Computed values

Q³ α-cristobalite SiO2(101) surface (4.9 SiOH nm⁻²), band of the O-H stretch of weakly hydrogen-bonded OH bonded to Si (the lower in wavenumber of 2 such; one mode per cell) at the reacting site before the step O-H* + BCl3 → O-BCl2* + HCl, 1.6 nm² per periodic cell by rev-vdW-DF2 (remark: not checked against measurements) → surface-normal component of the infrared intensity per cell 17 km/mol
OH-terminated amorphous InGaZnO4 (6.9 OH nm⁻²), band of the bend of OH bonded to Ga and In (mixed with the antisymmetric deformation of SiH3 bonded to O; umbrella of SiH3 bonded to O; the higher in wavenumber of 2 such; one mode per cell) at the reacting site after the step O-H* + SiH3(NiPr2) → O-SiH3* + HNiPr2, 1.2 nm² per periodic cell by DFT-PBEsol (remark: not checked against measurements; one small patch, and a learned potential made the glass; the product may have lower forms; rough, from few k-points) → IR intensity per cell summed over both in-plane directions 130 km/mol
NH2/NH-terminated β-Si3N4(0001) (6.0 NH2 nm⁻², 6.0 NH nm⁻²), band of the skeletal bend at CH bonded to two C and Hf (mixed with the skeletal bend at Hf bonded to five C and three N; bend of CH bonded to two C and Hf; the higher in wavenumber of 2 such; 2 modes per cell) at the reacting site after the step N-H* + HfCp(NMe2)3 → N-Hf(C5H5)(NMe2)2* + HNMe2, 1.5 nm² per periodic cell by rev-vdW-DF2 (remark: not checked against measurements; the product may have lower forms) → surface-normal component of the infrared intensity per cell 0.1 km/mol
(110)-oriented silicon with hydrogen surface termination outside the reaction site, band of the bend of SiH bonded to three Si (2 modes per cell) at the reacting site after the step Ge2H6(g) → Ge2H5* + H* (at two bonded surface atoms (bare Si and bare Si)), 1.3 nm² per periodic cell by DFT-PBEsol (remark: not checked against measurements; the product may have lower forms; rough, from few k-points) → IR intensity per cell summed over both in-plane directions 350 km/mol
uncovered (0001) face of ruthenium, band of the rock of CH3 bonded to Al (mixed with the Al-C stretch of CH3 bonded to Al; the higher in wavenumber of 2 such; one mode per cell) at the reacting site after the step AlMe3 → AlMe2* + Me*, 1.0 nm² per periodic cell by rev-vdW-DF2 (remark: not checked against measurements; the product may have lower forms) → surface-normal component of the infrared intensity per cell 13 km/mol
O-terminated TiN(111) (a full O layer at the next N sites) with H on 1/3 of the O atoms, band of the skeletal bend at Ti bonded to three N and three O (mixed with the motion of the slab's own bonds; 4 modes per cell), 0.9 nm² per periodic cell by r2SCAN+rVV10 (remark: not checked against measurements; an idealized termination; less sure, as it couples to atoms that were held) → surface-normal component of the infrared intensity per cell 0.0 km/mol